First-principles data

MgSi23 in Pm-3n, Na interstitial by r²SCAN → binding energy of an extra sodium atom to the host lattice 0.52 eV, insertion voltage V_ins (one Na atom added) 0.52 V, ΔV_rel(Na_i) -0.2 Å³, change in the cell's net magnetic moment due to a single sodium interstitial 0.00 μ_B
keatite (SiO2) in P43212, interstitial Na by r²SCAN (remark: may include the filling of a band, for that concentration alone) → binding energy of an extra sodium atom to the host lattice -1.35 eV
orthorhombic BeSiN2 in Pna2_1, Na interstitial by r²SCAN → binding energy of an extra sodium atom to the host lattice -8.02 eV, insertion voltage V_ins (one Na atom added) -8.02 V, ΔV_rel(Na_i) 16.2 Å³, change in the cell's net magnetic moment due to a single sodium interstitial 1 μ_B
gadolinium aluminum garnet (Gd3Al5O12), Na interstitial by r²SCAN (remark: with the framework broken) → binding energy of an extra sodium atom to the host lattice -4.47 eV
HfNb5C4 in C2/m, Na interstitial by r²SCAN → binding energy of an extra sodium atom to the host lattice -5.24 eV, insertion voltage V_ins (one Na atom added) -5.24 V, ΔV_rel(Na_i) 12.6 Å³, change in the cell's net magnetic moment due to a single sodium interstitial 0.00 μ_B
La18Ni12O41 in Cm, Na interstitial by r2SCAN+U (remark: may include the filling of a band) → binding energy of an extra sodium atom to the host lattice -0.82 eV, insertion voltage V_ins (one Na atom added) -0.82 V
Sr4Ti3O10 in I4/mmm, interstitial Na by r²SCAN (remark: may include the filling of a band) → binding energy of an extra sodium atom to the host lattice -1.88 eV, insertion voltage V_ins (one Na atom added) -1.88 V
Sr6Cu3N5 in P42mc, interstitial Na by r²SCAN (remark: may include the filling of a band) → binding energy of an extra sodium atom to the host lattice -2.26 eV, insertion voltage V_ins (one Na atom added) -2.26 V
Ba2SrB18 in P4/mmm, Na interstitial by r²SCAN → binding energy of an extra sodium atom to the host lattice -2.49 eV, insertion voltage V_ins (one Na atom added) -2.49 V, ΔV_rel(Na_i) 9.1 Å³, change in the cell's net magnetic moment due to a single sodium interstitial 0.00 μ_B